Simulation summary

SiI4 adsorbed on the clean α-Al2O3(0001) surface, coverage 0.73 per nm², intact / HSE06-D3//r2SCAN+rVV10 (remark: not checked against measurements; at best metastable, as a reacted form is lower in r2SCAN+rVV10) / adsorption energy, negative when adsorption is favourable -1.50 eV
TaCl5 on Si(100)-(2×1) where every dimer carries one OH on one atom and one H on the other, the OH always on the same side of the row, coverage 0.85 per nm², intact / RPBE-D3//r2SCAN+rVV10 (remark: not checked against measurements) / adsorption energy, negative when adsorption is favourable -1.20 eV
SiCl4 adsorbed on hydroxylated monoclinic HfO2(-111), with 2.3 terminal OH, 2.3 bridging OH and 2.3 H2O per nm², coverage 0.76 per nm², intact / rev-vdW-DF2//r2SCAN+rVV10 (remark: not checked against measurements; at best metastable, as a reacted form is lower in r2SCAN+rVV10; a bond of the surface opens) / adsorption energy, negative when adsorption is favourable -1.04 eV
NH adsorbed on bare Co(0001), coverage 1.19 per nm², intact / rev-vdW-DF2 (remark: the same calculation in r2SCAN+rVV10 missed its lab check) / adsorption energy, negative when adsorption is favourable -4.80 eV
tBuNH2 adsorbed on amorphous SiO2 with 4.1 OH per nm², coverage 0.69 per nm², intact / rev-vdW-DF2//r2SCAN+rVV10 (remark: the same calculation in r2SCAN+rVV10 missed its lab check; one small patch, and a learned potential made the glass; the surface is metastable, as it has a lower form; at best metastable, as a reacted form is lower in r2SCAN+rVV10) / adsorption energy, negative when adsorption is favourable -1.22 eV
SiI4 adsorbed on Si-terminated NbSi2(10-12) / RPBE//rev-vdW-DF2 (remark: the same calculation in rev-vdW-DF2 missed its lab check; some starts fell apart, so it may be short-lived) / surface binding energy of the adsorbate, E_b (negative if bound) 0.30 eV / energy of formation from HI(g), SiH4(g) and H2(g) -2.02 eV
atomic Cl adsorbed on amorphous Si3N4 with 4.3 NH2 and 4.3 NH per nm², coverage 0.86 per nm² / HSE06-D3//r2SCAN+rVV10 (remark: not checked against measurements; one small patch, and a learned potential made the glass; the surface is metastable, as it has a lower form; a bond of the surface opens) / adsorption energy, negative when adsorption is favourable -2.18 eV / adsorption energy referenced to half a gas-phase Cl2 molecule -0.86 eV
F atom adsorbed on Ru(0001) at a N precoverage of 5.9 nm⁻², 1.02 nm² cell / optB88-vdW//rev-vdW-DF2 (remark: the same calculation in rev-vdW-DF2 missed its lab check on clean surfaces) / surface binding energy of the adsorbate, E_b (negative if bound) -3.99 eV / change in adsorption energy relative to the clean surface (positive = weaker binding) 0.26 eV
SiCl3F adsorbate on the silicon-terminated (112) face of tetragonal-phase WSi2 / rev-vdW-DF2 (remark: this method missed its lab check) / surface binding energy of the adsorbate, E_b (negative if bound) -0.40 eV / E_f (vs. HF(g), SiH4(g), HCl(g), H2(g)) -4.03 eV
Hf(NMe2)4 adsorbed on bare Ge(100), with buckled dimers (p(2×2)), coverage 0.78 per nm², intact / ωB97M-V//r2SCAN+rVV10 (remark: the same calculation in r2SCAN+rVV10 missed its lab check) / adsorption energy, negative when adsorption is favourable -3.26 eV
NF3 adsorbed on the Mo(110)(2×1)-O surface with O in threefold hollows at 1/2 ML, coverage 0.89 per nm², intact / vdW-DF2 (remark: not checked against measurements; at best metastable, as a reacted form is lower in r2SCAN+rVV10) / adsorption energy, negative when adsorption is favourable -0.20 eV
dicobalt hexacarbonyl tert-butylacetylene adsorbed on a free monolayer of MoS2, coverage 0.72 per nm², intact / HSE06-D3//r2SCAN+rVV10 (remark: not checked against measurements) / adsorption energy, negative when adsorption is favourable -1.12 eV
iPrOH adsorbed on bare NiAl(110), coverage 1.08 per nm², intact / vdW-DF2 (remark: the same calculation in r2SCAN+rVV10 missed its lab check) / adsorption energy, negative when adsorption is favourable -0.65 eV
Ni(tmeda)Cl2 adsorbed on Ni/Si-terminated NiSi(111) precovered with 2.6 H per nm², 1.54 nm² cell, tmeda: tetramethylethylenediamine / RPBE//rev-vdW-DF2 (remark: the same calculation in rev-vdW-DF2 missed its lab check on clean surfaces; an adsorbed state may be short-lived; may be bound too weakly, as this method favours another spin) / surface binding energy of the adsorbate, E_b (negative if bound) -0.07 eV
AlMe2Cl adsorbed on GaN(0001), with three F for every four top Ga atoms, coverage 0.95 per nm², intact / r2SCAN+rVV10 (remark: not checked against measurements; the slab has an unscreened polarization field; counts from the monomer, though the vapour can be largely dimers; at best metastable, as a reacted form is lower in r2SCAN+rVV10; a bond of the surface opens) / adsorption energy, negative when adsorption is favourable -3.27 eV
HI(ads) on RhAl(110) with Al/Rh termination / RPBE//rev-vdW-DF2 (remark: the same calculation in rev-vdW-DF2 missed its lab check; some starts fell apart, so it may be short-lived) / surface binding energy of the adsorbate, E_b (negative if bound) -0.14 eV
adsorption of SiH4 on fluorinated wurtzite ZnO(0001) carrying 5.6 bridging F per square nanometre, coverage 0.92 per nm², intact / ωB97M-V//r2SCAN+rVV10 (remark: not checked against measurements; the slab has an unscreened polarization field; a bond of the surface opens) / adsorption energy, negative when adsorption is favourable -0.31 eV
ZrCp(NMe2)3 adsorbed on bare Ni(111), coverage 1.20 per nm², intact / rev-vdW-DF2 (remark: the same calculation in r2SCAN+rVV10 missed its lab check) / adsorption energy, negative when adsorption is favourable -2.06 eV
dicobalt hexacarbonyl tert-butylacetylene adsorbed on 4H-SiC(0001), with one H on each top Si atom, coverage 0.64 per nm², intact / RPBE-D3//r2SCAN+rVV10 (remark: not checked against measurements) / adsorption energy, negative when adsorption is favourable -0.63 eV
SiI3N(CH3)2 adsorbed on the Si-terminated TaSi2(10-12) surface / rev-vdW-DF2 (remark: this method missed its lab check) / surface binding energy of the adsorbate, E_b (negative if bound) -0.95 eV / E_form relative to CH4, NH3, SiH4, HI and H2 gases -1.61 eV
H2O on the clean bixbyite Y2O3(111) surface, coverage 0.52 per nm², intact / rev-vdW-DF2//r2SCAN+rVV10 (remark: at best metastable, as a reacted form is lower in r2SCAN+rVV10) / adsorption energy, negative when adsorption is favourable -0.93 eV
SiCl3N(CH3)2 adsorbed on Si-terminated ZrSi2(021) (axes c < a < b) / optB88-vdW//rev-vdW-DF2 (remark: the same calculation in rev-vdW-DF2 missed its lab check) / surface binding energy of the adsorbate, E_b (negative if bound) -0.81 eV / E_form relative to CH4, NH3, SiH4, HCl and H2 gases -2.03 eV
MoOCl4 adsorbed on a bare anatase TiO2(101) slab, coverage 0.86 per nm², intact / ωB97M-V//r2SCAN+rVV10 (remark: not checked against measurements; partly dissociated, with a bond stretched by over 18%; at best metastable, as a reacted form is lower in r2SCAN+rVV10) / adsorption energy, negative when adsorption is favourable -1.68 eV
tetramethylethylenediamine adsorbed on bare Cu(111), coverage 0.67 per nm², intact / r2SCAN+rVV10 (remark: this method missed its lab check) / adsorption energy, negative when adsorption is favourable -1.60 eV
Si2H6 on the Si-terminated tetragonal MoSi2(112) surface at an initial O coverage of 7.3 atoms/nm², 1.24 nm² cell / r2SCAN+rVV10//rev-vdW-DF2 (remark: the same calculation in rev-vdW-DF2 missed its lab check on clean surfaces; the surface itself rearranges; the layer rearranges into a lower form than its reference; may include a further rebuilding of the surface) / surface binding energy of the adsorbate, E_b (negative if bound) -0.51 eV / change in adsorption energy relative to the clean surface (positive = weaker binding) -0.14 eV
Rh(acac)(CO)2 adsorbed on Rh(111) precovered with 3.8 NH per nm², 1.57 nm² cell, acac: acetylacetonate / RPBE//rev-vdW-DF2 (remark: the same calculation in rev-vdW-DF2 missed its lab check on clean surfaces) / surface binding energy of the adsorbate, E_b (negative if bound) -0.24 eV / change in adsorption energy relative to the clean surface (positive = weaker binding) 0.43 eV
MoO2Cl2 adsorbed on bare rutile SnO2(110), coverage 0.78 per nm², intact / r2SCAN+rVV10 (remark: not checked against measurements; partly dissociated, with a bond stretched by over 18%; depends on the slab's thickness; at best metastable, as a reacted form is lower in r2SCAN+rVV10; a bond of the surface opens) / adsorption energy, negative when adsorption is favourable -2.05 eV
N2 adsorbate on a clean CoSi2(111) substrate ending in a Si/Co/Si trilayer, coverage 0.91 per nm², intact / RPBE (remark: not checked against measurements) / adsorption energy, negative when adsorption is favourable 0.04 eV
CF adsorbed at the bare (100) facet of TiN, coverage 0.86 per nm², intact / rev-vdW-DF2 (remark: the same calculation in r2SCAN+rVV10 missed its lab check; at best metastable, as a reacted form is lower in r2SCAN+rVV10) / adsorption energy, negative when adsorption is favourable -3.44 eV
AlCpCl2 adsorbed on Al-terminated Al3Ta(110) / RPBE//rev-vdW-DF2 (remark: the same calculation in rev-vdW-DF2 missed its lab check) / surface binding energy of the adsorbate, E_b (negative if bound) -1.14 eV / formation energy w.r.t. Al(s) + CH4(g) + HCl(g) + H2(g) 3.29 eV
CH3C(O)CHCCH2 adsorbed on Si-terminated IrSi(011) (axes b < a < c) / r2SCAN+rVV10//rev-vdW-DF2 (remark: the same calculation in rev-vdW-DF2 missed its lab check) / surface binding energy of the adsorbate, E_b (negative if bound) -3.31 eV / energy of formation from CH4(g), H2O(g) and H2(g) 4.80 eV
AlCl3 adsorbed on bare Si0.5Ge0.5(100), with buckled dimers (p(2×2)), coverage 0.82 per nm², intact / RPBE-D3//r2SCAN+rVV10 (remark: the same calculation in r2SCAN+rVV10 missed its lab check; one random arrangement of the alloy; counts from the monomer, though the vapour can be largely dimers) / adsorption energy, negative when adsorption is favourable -1.69 eV